KI in Fm-3m / TPSS / bulk modulus: 9 GPa [lab value: bulk modulus 12.3 GPa (single crystal, 298 K, from single-crystal elastic constants)]
CoGe₂ in No. 64, +0.5% (001) biaxial strain / DFT (PBE) / theoretical E_gap: 0.0 eV [lab value: unstrained CoGe2 (phase not stated): band gap 0 eV (metallic, no gap)]
Sn3Ge13 in P3m1 / GFN1-xTB (tight binding) / lowest Γ-point phonon frequency excluding acoustic modes (imaginary reported as negative): 22.39 cm⁻¹
TiMoN2 in P-6 / PET-OMat-S (machine-learned potential) / lowest Γ-point phonon frequency excluding acoustic modes (imaginary reported as negative): 201.0 cm⁻¹
CoFeO₂ in No. 164 / DFT (PBE) / DOS near EF (about ±0.4 eV): 0.988 states/eV per atom / electron spin polarization in an energy window around EF: -75.75 % / maximum site-projected spin moment: 3.453 μ_B
CdZnS2 in P3m1 / TPSS / CBM effective mass: 0.16 m₀
Ni₂YGe₂ in No. 139 / PET-OMat-S (machine-learned potential) / V/N: 16 Å³ per atom
anti-CdI2-type Ti₂O in No. 164, at 6 GPa / DFT (PBEsol) / cell parameter a: 2.923 Å / cell length c: 4.689 Å / crystal density: 5.345 g/cm^3 / mean nearest-neighbour distance: 2.095 Å / minimum first-shell distance around O: 2.095 Å / largest O–ligand distance in the first coordination shell: 2.095 Å [lab value: Ti2O (anti-CdI2 type, P-3m1) at ambient pressure: a = 2.959 Å (298 K); Ti2O (hexagonal, P-3m1) at ambient pressure: density 5 g/cm³ (X-ray density)]
V₂NbTaO₁₀ in No. 6, -2% [010] uniaxial strain / revPBE / CBM effective mass: 2.06 m₀
PbSnSi₄Ge₆ in No. 6 / DFT (r2SCAN) / cell parameter a: 5.777 Å / lattice constant b: 4.075 Å / cell length c: 12.20 Å / crystal density: 5.055 g/cm^3 / mean nearest-neighbour distance: 2.427 Å / cell angle beta (conventional cell): 90.00 deg
tetragonal BaTiO3 in P4mm / GW (G0W0 from PBE) / theoretical E_gap: 3.3 eV [lab value: band gap 3.2 eV (tetragonal)]
Zn₃Co₅Fe₄O₁₆ in No. 115 / PBE+U / maximum site-projected spin moment: 4.290 μ_B
Ag₅As in No. 155 / SevenNet-l3i5 (machine-learned potential) / V/N: 18 Å³ per atom
Ga3Al3P4As2 in Pmm2, +2% uniaxial strain along [010] / GW (G0W0 from PBE) / theoretical lowest direct bandgap: 1.933 eV
HfZr3N4 in P-6m2 / DFT (PBE) / DOS near EF (about ±0.4 eV): 0.272 states/eV per atom
AgMo in No. 123 / PET-OMat-S (machine-learned potential) / E_form: 0.5 eV per atom
Zn2CrMnF10 in P21/c / PBE+U / V/N: 13 Å³ per atom
Ho₂KRbS₄ in No. 12 / hybrid DFT (HSE06) / magnetization M: 1.0 Bohr magnetons per atom
Cd₂SeTe in No. 156 / AM05 / Voigt–Reuss–Hill shear modulus: 13.51 GPa / Young's modulus E in the Hill approximation: 36.93 GPa / C11: 63.32 GPa / C12: 39.15 GPa / C13: 33.83 GPa
Co₂RhRu in No. 156, -0.75% (0001) biaxial strain / rSCAN / theoretical E_gap: 0.0 eV
TaWCN in No. 6 / DFT (r2SCAN) / V/N: 11 Å³ per atom
MoHfC₂ in No. 166 / DFT (PBEsol) / crystal density: 11.17 g/cm^3 / mean nearest-neighbour distance: 2.212 Å / cell parameter a: 3.148 Å / cell length c: 15.51 Å / Mo-site bond length averaged over the 6 nearest neighbours: 2.194 Å
CoPtFeMn in No. 47, +1% (100) biaxial strain / DFT (PBEsol) / V/N: 12 Å³ per atom
GeSe, 2D form / DFT (PBE) / IP: 4.5 eV